Computed values

When Hf2Nb4C5 (#5) is calculated with GGA-PBEsol, the atomic volume is 12 Å³/atom.
We ran PET-OMat-S (machine-learned potential) on InGa2P3 (#156) and found that its atomic volume is 23 Å³/atom.